Computed values

[r²SCAN] tetragonal Co3 Ga2 Ti1 (P4/mmm, No. 123): permittivity at 633 nm (ε1) = 12, permittivity at 633 nm (ε2) = 21
[r²SCAN] MnRh4Zn3 (Pmmm): permittivity at 633 nm (ε1) = -1.6, permittivity at 633 nm (ε2) = 17
[r²SCAN] orthorhombic Pt1 Sn4 Y2 (Amm2, No. 38): permittivity at 633 nm (ε1) = 2.3, permittivity at 633 nm (ε2) = 27
[r2SCAN+rVV10] tetragonal Se5 Te1 Tl4 (I4/m, No. 87): permittivity at 633 nm (ε1) = -9.0, permittivity at 633 nm (ε2) = 29